Simulation summary

Task: estimate the PBEsol + Boltzmann transport with a constant mean free path result for tetragonal Ba5Sn3 (space group #140) (crystal structure from r2SCAN) (remark: the same calculation in r2SCAN missed its lab check; so anisotropic that a polycrystal's value can lie far from the mean).
Answer: apparent carrier density from the size of the mean Hall coefficient at 295 K 0.252 ×10²² cm⁻³ and Hall mobility at 295 K per nm of mean free path 2.34 cm²/(V s)

Q: What does r2SCAN meta-GGA give for an O atom (bonded to 2 Ga and 2 Zn; 2.91 Å from the defect) at an O vacancy holding one H (charge +1; as H on metal; the missing O was bonded to 2 In and 2 Zn; nearest metals Zn at 1.8 Å, Zn at 2.0 Å, In at 2.3 Å, In at 2.6 Å and Ga at 3.4 Å) in amorphous In-Ga-Zn-O (In:Ga:Zn = 2:1:1) (remark: such values missed their lab check; a learned potential made the glass)?
A: The quadrupole coupling C_Q of ¹⁷O is 1.73 MHz and the field-gradient asymmetry η is 0.60.

Q: What does rev-vdW-DF2 give for the reaction Rh(Me-amd)* + H* → Rh* + HMe-amd* on Rh(111) (HMe-amd: N,N'-dimethylacetamidine, Me-amd: N,N'-dimethylacetamidinate) (remark: the saddle is only one stage's, and another may be higher; DFT didn't follow the whole path)?
A: The Rh-N distance in the transition state (breaking bond) is 2.03 Å, the N-H distance in the transition state (forming bond) is 1.65 Å, the magnitude of the transition state's imaginary frequency (rigid slab) is 604 cm-1, the net Bader charge on the adsorbate in the transition state is 0.04 e and the zero-point correction to the forward barrier is -0.06 eV.

Q: What does r²SCAN ΔSCF on r²SCAN+rVV10 geometries give for a surface Si atom (bonded to 3 O, and to O of the adsorbate; 1.0 Å below the adsorbate-free surface's top heavy atom) beside reacted EtCOOH (split into C3H5O2 (on Si) and H (on O)) on amorphous SiO2 after drying, with 1.4 free OH/nm² and exposed, strained Si centers (areal coverage of 0.69 per square nanometer) (remark: its lab check passed, but had no case like this; one small patch, and a learned potential made the glass; the surface is metastable, as it has a lower form; other products may be lower)?
A: The core-level Si 2p3/2 binding energy (from the vacuum level of the adsorbate-free surface, calibrated to one measured line) is 109.54 eV, the core-level Si 2p3/2 binding-energy shift (relative to the substrate's own line) is 0.73 eV, the initial-state part of the Si 2p3/2 shift (relative to the substrate's own line) is 0.71 eV and the final-state (screening) part of the Si 2p3/2 shift (relative to the substrate's own line) is 0.02 eV.

Q: What does r²SCAN + spin-orbit coupling + Boltzmann transport with a constant relaxation time give for cubic ScRu3C (space group #221) (crystal structure from r2SCAN) (remark: the same calculation in r2SCAN missed its lab check on Hall coefficients for a constant mean free path)?
A: The ordinary weak-field Hall coefficient at 295 K (negative if electron-like) is 2.11 ×10⁻¹⁰ m³/C.

Task: estimate the rev-vdW-DF2 on r²SCAN+rVV10 geometries result for a lone Pb atom on free-standing defective graphene with a two-atom vacancy (remark: the same calculation in r2SCAN+rVV10 missed its lab check; the highest hop lies on one face, not in the crossing).
Answer: energy relative to the free atom (at the transition state for passing through) -1.65 eV and energy relative to an adatom on the pristine sheet (at the transition state for passing through) -1.18 eV

Task: estimate the r²SCAN+rVV10 result for one Ir atom on free-standing monolayer h-BN with a four-atom hole (one B and its three neighbours) (where it lands).
Answer: Bader charge of Ir -0.30 e, Hirshfeld moment of Ir 0.99 μB, net spin moment 1 μB and shortest Ir-B distance 2.13 Å

Q: What does scalar-relativistic r²SCAN give for a free pair of neutral lithium and tantalum atoms (lowest-lying state found, unrestricted orbitals)?
A: The net number of unpaired spins (0.45 Å apart) is 0.00, the net number of unpaired spins (0.5 Å apart) is 0.00, the net number of unpaired spins (0.6 Å apart) is 0.00, the net number of unpaired spins (0.7 Å apart) is 0.00, the net number of unpaired spins (0.8 Å apart) is 0.00 and the net number of unpaired spins (0.9 Å apart) is 0.00.